Simulation summary

CdHfMgO4 (Imma) by r2SCAN => mh* (harmonic average over directions) 1.028 m_0
Ba2I6Sr (P-62m), +1.6% uniaxial strain along [11-20], other dimensions held by PET-OMat-S (machine-learned potential) => elastic strain energy 1.027 meV per atom, uniaxial stress σ (positive in tension) 0.477 GPa
CeInNi2 (Fm-3m) by r2SCAN => electronic density of states near the Fermi level (within about 0.2 eV) 1.272 states/eV per atom, average electron speed at the Fermi level 2.873 10⁵ m/s
ClGeH3 (Cmc2_1), on the lattice of SiH3Cl by r²SCAN+D3(BJ) => calculated E_gap 5.16 eV
CuBeSe2 (I-42d), -1% uniaxial strain along [110] by r2SCAN => average transverse strain 0.361 %
Ti3Se2Te4 (P-3m1) by rVV10 (remark: without LO-TO splitting) => maximum zone-center phonon frequency (no LO-TO splitting) 269 cm⁻¹
tausonite (O3SrTi) by SevenNet-l3i5+D3(BJ) (machine-learned potential) => energy relative to the P4mm phase 0.08 meV per atom
Al2Ga2InP5 (C222) by r2SCAN => ΔEf -0.57 eV atom⁻¹
MoAs2 (Cmc21), -2% biaxial strain in the (001) plane by r²SCAN-L => calculated E_gap 0.00 eV [experimental value: unstrained MoAs2 (C2/m): band gap = 0 eV (a metal, no gap)]
Mo2Ta5 (C2/m) by vdW-DF-cx => electronic density of states near the Fermi level (within about 0.2 eV) 0.887 states/eV per atom
PtTe2 (P-3m1), -2% biaxial strain in the (0001) plane by PBEsol (remark: doubtful: it relaxed to a cell whose proportions differ from the given one's by over 8%) => electronic density of states near the Fermi level (within about 0.2 eV) 0.455 states/eV per atom, average electron speed at the Fermi level 5.631 10⁵ m/s, elastic strain energy 10.72 meV per atom, average in-plane stress (tensile positive) -3.511 GPa
Br2Cl2K2Mg (I4/mmm) by PET-OMat-S (machine-learned potential) => volume per atom 30.1 Å^3/atom